At the GLLB-SC level, an isolated sheet of NbReS6W (in-plane uniaxial ε = -0.5%, ⊥ shortest lattice translation) shows a calculated lowest direct band-gap energy E_dir of 1.925 eV. According to WC, double perovskite Cs2AgAsCl6 [Fm-3m] has a calculated lowest direct band-gap energy E_dir of 2.245 eV. According to AM05, C2HfSi [P3m1] (under uniaxial strain of +1% in the [0001] direction) has a calculated lowest direct band-gap energy E_dir of 1.225 eV. At the HSE06@PBE level, elpasolite CLLC (pressurized to 1 GPa) (remark: doubtful: the result may have an error that comes from the set-up or the analysis) shows a calculated lowest direct band-gap energy E_dir of 8.335 eV.